formula  symmetry  functional  result
Lu₃Ga₂Al₃O₁₂  #230  r²SCAN  mass density 7.17 g/cc; decomposition energy (negative if stable) 16 meV atom⁻¹; cohesive energy 6.41 eV per atom
Na₇Sr₈Mg₉  #166  r²SCAN  compression modulus 17 GPa